Calculated properties

Within G0W0@ωB97X-D3(BJ)//ωB97X-D3(BJ), gaseous TeCl(NiPr2) (name: chloro(diisopropylamido)tellurium) (remark: not checked against measurements) is found to have a binding energy of occupied level 20 (counted from the highest, with levels of like energy grouped) of 23.6 eV, a binding energy of occupied level 21 (counted from the highest, with levels of like energy grouped) of 24.5 eV, a binding energy of occupied level 22 (counted from the highest, with levels of like energy grouped) of 25.0 eV and a binding energy of occupied level 23 (counted from the highest, with levels of like energy grouped) of 28.1 eV.

gaseous SnMe3(OPh) (name: trimethyl(phenoxo)tin) was studied in G0W0@ωB97X-D3(BJ)//ωB97X-D3(BJ) (remark: not checked against measurements), where its binding energy of occupied level 20 (counted from the highest, with levels of like energy grouped) equals 25.8 eV and its binding energy of occupied level 21 (counted from the highest, with levels of like energy grouped) equals 30.4 eV.

Within G0W0@ωB97X-D3(BJ)//ωB97X-D3(BJ), gaseous SnCl2(thf) (name: dichloro(tetrahydrofuran)tin) (remark: not checked against measurements) is found to have a binding energy of occupied level 20 (counted from the highest, with levels of like energy grouped) of 24.5 eV, a binding energy of occupied level 21 (counted from the highest, with levels of like energy grouped) of 25.8 eV and a binding energy of occupied level 22 (counted from the highest, with levels of like energy grouped) of 32.9 eV.